Computed values

At the r2SCAN, against HSE06's band edges level, H at an interstitial site (H_i) in B2AsP (P3m1, #156) shows a donor level below the CBM of 1.18 eV, an EA − EV of 0.43 eV, a deepest defect energy level (above the VBM or below the CBM, whichever is closer) of 0.43 eV and a formation energy of interstitial H⁺ with the Fermi level at the valence band maximum of 2.88 eV.
According to r2SCAN, against HSE06's band edges, an O-site vacancy (V_O) in PtMg2O4 (I-42d, #122) has a donor level below the CBM of 2.44 eV and a deepest defect energy level (above the VBM or below the CBM, whichever is closer) of 1.36 eV.
At the r2SCAN+rVV10, against HSE06's band edges level, H at an interstitial site (H_i) in TaCu3Te4 (P-43m, #215) shows a donor level below the CBM of 1.19 eV, an EA − EV of 0.90 eV and a deepest defect energy level (above the VBM or below the CBM, whichever is closer) of 0.82 eV.
According to r2SCAN+rVV10, against HSE06's band edges, interstitial H in Cd3TeI4 (I-4m2) has a donor level below the CBM of 1.09 eV, an EA − EV of 1.51 eV, a deepest defect energy level (above the VBM or below the CBM, whichever is closer) of 1.09 eV and a formation energy of interstitial H⁺ with the Fermi level at the valence band maximum of 0.61 eV.
According to r2SCAN, against HSE06's band edges, interstitial H in KMg2BiTe (Pnma) (remark: relaxed again to a volume 9% larger than its try's) has a donor level below the CBM of 0.71 eV, a deepest defect energy level (above the VBM or below the CBM, whichever is closer) of 0.57 eV and a formation energy of interstitial H⁺ with the Fermi level at the valence band maximum of 0.74 eV.
According to r2SCAN, against HSE06's band edges, Ni at an interstitial site (Ni_i) in HfSr2O4 (Pbca, #61) has a donor level below the CBM of 2.29 eV and a deepest defect energy level (above the VBM or below the CBM, whichever is closer) of 2.37 eV.
At the r2SCAN, against HSE06's band edges level, H at an interstitial site (H_i) in Ga2BAs3 (Cmc21, #36) shows a donor level below the CBM of 1.17 eV, an EA − EV of 0.34 eV, a deepest defect energy level (above the VBM or below the CBM, whichever is closer) of 0.34 eV and a formation energy of interstitial H⁺ with the Fermi level at the valence band maximum of 1.77 eV.
According to r2SCAN, against HSE06's band edges, H at an interstitial site (H_i) in Ti3CaO7 (P21/m, #11) has a donor level below the CBM of 0.36 eV, an EA − EV of 3.99 eV, a deepest defect energy level (above the VBM or below the CBM, whichever is closer) of 0.36 eV and a ΔE_form(H_i, q = +1, EF = E_VBM) for a H2 gas reservoir of -2.24 eV.
According to r2SCAN, against HSE06's band edges, Cl at an interstitial site (Cl_i) in Al2BeO4 (Fd-3m, #227) has a donor level below the CBM of 3.70 eV, an EA − EV of 5.60 eV and a deepest defect energy level (above the VBM or below the CBM, whichever is closer) of 3.70 eV.
According to r2SCAN, against HSE06's band edges, H at an interstitial site (H_i) in InI (Pnma, #62) (remark: relaxed again to a volume 10% larger than its try's) has a donor level below the CBM of 0.61 eV, an EA − EV of 1.24 eV, a deepest defect energy level (above the VBM or below the CBM, whichever is closer) of 0.61 eV and a formation energy of interstitial H⁺ with the Fermi level at the valence band maximum of 0.56 eV.
According to r2SCAN, against HSE06's band edges, P on S's site in Hf3Zr3Ta2O6N2S8 (P1) has a donor level below the CBM of 1.72 eV, an EA − EV of 1.38 eV, a deepest defect energy level (above the VBM or below the CBM, whichever is closer) of 1.38 eV, a photon energy at the acceptor emission maximum of 1.49 eV and a defect capture barrier Eb (classical) of 1.07 eV.
At the r2SCAN+rVV10, against HSE06's band edges level, interstitial H in AlNbSe2I5 (C2/m) shows a donor level below the CBM of 1.69 eV, an EA − EV of 0.29 eV, a deepest defect energy level (above the VBM or below the CBM, whichever is closer) of 0.29 eV and a formation energy of interstitial H⁺ with the Fermi level at the valence band maximum of 1.39 eV.